Relaxed structures from a DFT study of these cases:
- interstitial C in PtAl2 (Fm-3m)
- a neutral Al vacancy in PtAl2 (Fm-3m)
- C trapped at a vacancy of Al in PtAl2 (Fm-3m)
- a neutral Pt vacancy in PtAl2 (Fm-3m)
- C trapped at a vacancy of Pt in PtAl2 (Fm-3m)
- C migration by the interstitial mechanism in PtAl2 (Fm-3m); at rest C takes a site of Pt and pushes that atom out

They can include metastable forms, forms that only their symmetry keeps from distorting, and reference structures, such as a clean host or a free molecule. Many lattices were held, and may come from another functional. Learned potentials proposed many of the starting structures, and made any amorphous part.

A supercell (64 Al, 1 C and 32 Pt atoms), relaxed in r2SCAN:
97
Lattice="0 -11.8049 0 -11.8049 0 0 0 0 -11.8049" pbc="T T T"
Pt -11.751 -5.863 -11.753
Pt -8.828 -8.783 -11.721
Pt -6.004 -5.896 -11.703
Al -10.376 -10.408 -10.372
Al -7.333 -10.382 -10.375
Al -10.449 -7.414 -10.376
Al -4.436 -10.288 -10.31
Al -1.498 -10.318 -10.336
Al -4.455 -7.368 -10.317
Al -1.496 -7.381 -10.32
Al -10.166 -4.455 -10.294
Al -4.425 -4.431 -10.311
Al -1.481 -4.433 -10.324
Al -7.394 -4.264 -10.317
Al -10.318 -1.493 -10.334
Al -4.4 -1.458 -10.344
Al -1.468 -1.498 -10.316
Al -7.376 -1.442 -10.332
Al -7.66 -6.946 -10.049
C -8.677 -5.273 -9.039
Pt -2.952 -11.783 -8.853
Pt -11.801 -8.871 -8.852
Pt -5.988 -8.783 -8.88
Pt -2.948 -5.91 -8.852
Pt -11.751 -3.016 -8.876
Pt -5.864 -2.913 -8.859
Pt -8.86 -11.803 -8.848
Pt -8.875 -8.863 -8.833
Al -10.139 -4.538 -7.574
Al -7.418 -4.461 -7.549
Al -4.448 -10.282 -7.409
Al -1.493 -10.331 -7.36
Al -4.435 -7.368 -7.396
Al -1.493 -7.388 -7.393
Al -4.42 -4.415 -7.393
Al -1.467 -4.426 -7.399
Al -10.313 -1.53 -7.394
Al -7.373 -1.492 -7.39
Al -4.395 -1.466 -7.367
Al -1.463 -1.51 -7.417
Al -10.39 -10.426 -7.317
Al -7.336 -10.408 -7.331
Al -10.42 -7.475 -7.287
Al -7.331 -7.416 -7.257
Pt -11.726 -5.871 -5.989
Pt -5.959 -5.861 -5.959
Pt -8.829 -3.019 -5.96
Pt -8.856 -8.87 -5.906
Pt -2.968 -8.828 -5.902
Pt -2.942 -2.966 -5.895
Pt -0.012 -0.06 -5.888
Pt -5.886 -0.015 -5.89
Al -1.451 -7.346 -4.453
Al -1.451 -4.468 -4.454
Al -10.346 -10.331 -4.409
Al -7.372 -10.317 -4.405
Al -4.429 -10.309 -4.426
Al -1.469 -10.308 -4.435
Al -10.318 -7.386 -4.413
Al -7.389 -7.38 -4.406
Al -4.453 -7.341 -4.443
Al -10.311 -4.429 -4.441
Al -7.384 -4.432 -4.42
Al -4.436 -4.445 -4.441
Al -10.287 -1.512 -4.441
Al -7.39 -1.499 -4.435
Al -4.424 -1.485 -4.416
Al -1.485 -1.492 -4.418
Pt -8.852 -11.784 -2.951
Pt -2.945 -11.796 -2.956
Pt -8.858 -5.91 -2.955
Pt -2.953 -5.902 -2.952
Pt -0.006 -2.968 -2.964
Pt -5.901 -8.825 -2.936
Pt 0 -8.828 -2.936
Pt -5.893 -2.971 -2.942
Al -10.299 -10.283 -1.456
Al -7.397 -10.287 -1.466
Al -4.42 -10.311 -1.483
Al -1.475 -10.309 -1.473
Al -10.312 -7.369 -1.469
Al -1.462 -7.342 -1.453
Al -10.316 -4.415 -1.483
Al -7.397 -4.432 -1.478
Al -1.462 -4.445 -1.469
Al -10.342 -1.466 -1.51
Al -7.362 -1.457 -1.503
Al -4.416 -1.478 -1.485
Al -1.485 -1.487 -1.479
Al -7.391 -7.366 -1.448
Al -4.458 -7.332 -1.444
Al -4.46 -4.47 -1.442
Pt -5.882 -11.801 -0.02
Pt -2.967 -8.827 -0.002
Pt -2.96 -2.971 -0.008
Pt -8.85 -2.912 -0.041
Pt -0.012 -0.016 -0.017

A supercell (64 Al, 1 C and 32 Pt atoms), relaxed in r2SCAN:
97
Lattice="0 -11.8049 0 -11.8049 0 0 0 0 -11.8049" pbc="T T T"
Pt -2.988 -8.83 -11.799
Pt -8.837 -2.982 -11.778
Pt -8.841 -8.812 -11.747
Pt -11.743 -5.876 -11.735
Pt -5.977 -5.881 -11.739
Al -10.393 -10.43 -10.382
Al -7.342 -10.385 -10.374
Al -10.477 -7.484 -10.409
Al -4.391 -1.449 -10.362
Al -4.462 -10.277 -10.291
Al -1.51 -10.338 -10.35
Al -4.476 -7.367 -10.311
Al -1.514 -7.393 -10.315
Al -4.42 -4.422 -10.316
Al -1.479 -4.439 -10.319
Al -10.318 -1.524 -10.324
Al -7.374 -1.462 -10.325
Al -1.456 -1.521 -10.294
Al -7.59 -7.069 -10.203
Al -10.114 -4.551 -10.211
Al -7.356 -4.333 -10.245
Pt -2.957 -11.791 -8.855
Pt -8.904 -8.893 -8.854
Pt -0.02 -8.892 -8.853
Pt -6.038 -8.745 -8.855
Pt -2.956 -5.913 -8.853
C -8.531 -5.4 -8.857
Pt -11.722 -3.06 -8.855
Pt -5.839 -2.886 -8.855
Pt -8.867 -0.009 -8.854
Al -7.589 -7.071 -7.503
Al -10.117 -4.553 -7.498
Al -7.358 -4.334 -7.468
Al -4.462 -10.277 -7.418
Al -1.51 -10.338 -7.358
Al -4.477 -7.367 -7.397
Al -1.514 -7.393 -7.392
Al -4.42 -4.421 -7.393
Al -1.477 -4.439 -7.388
Al -10.318 -1.526 -7.385
Al -7.374 -1.462 -7.384
Al -1.456 -1.521 -7.416
Al -10.393 -10.431 -7.326
Al -7.342 -10.385 -7.335
Al -10.477 -7.484 -7.297
Al -4.391 -1.449 -7.347
Pt -8.841 -8.812 -5.961
Pt -11.745 -5.877 -5.969
Pt -5.978 -5.878 -5.971
Pt -5.895 -11.801 -5.884
Pt -2.989 -8.831 -5.909
Pt -8.836 -2.984 -5.932
Pt -2.95 -2.971 -5.895
Pt -0.015 -0.048 -5.887
Al -1.465 -7.356 -4.454
Al -10.324 -10.306 -4.436
Al -7.402 -10.298 -4.424
Al -4.431 -10.311 -4.42
Al -1.478 -10.308 -4.437
Al -10.317 -7.383 -4.418
Al -7.393 -7.373 -4.446
Al -4.459 -7.339 -4.446
Al -4.447 -4.455 -4.446
Al -1.455 -4.461 -4.443
Al -10.314 -4.426 -4.437
Al -7.394 -4.433 -4.421
Al -10.306 -1.501 -4.424
Al -7.391 -1.48 -4.423
Al -4.427 -1.481 -4.417
Al -1.486 -1.494 -4.42
Pt -8.863 -11.782 -2.952
Pt -2.948 -11.797 -2.952
Pt -5.914 -8.827 -2.953
Pt -0.004 -8.835 -2.951
Pt -8.859 -5.912 -2.951
Pt -2.95 -5.906 -2.951
Pt -5.903 -2.969 -2.952
Pt -0.002 -2.972 -2.952
Al -10.323 -10.305 -1.467
Al -7.402 -10.297 -1.48
Al -4.432 -10.31 -1.483
Al -1.479 -10.308 -1.467
Al -10.317 -7.382 -1.484
Al -7.393 -7.374 -1.458
Al -4.458 -7.34 -1.458
Al -4.447 -4.455 -1.458
Al -1.454 -4.461 -1.46
Al -10.314 -4.425 -1.466
Al -7.394 -4.433 -1.481
Al -10.307 -1.5 -1.481
Al -7.391 -1.479 -1.482
Al -4.427 -1.48 -1.486
Al -1.486 -1.495 -1.483
Al -1.463 -7.354 -1.448
Pt -5.895 -11.801 -0.019
Pt -2.951 -2.972 -0.009
Pt -0.016 -0.046 -0.017
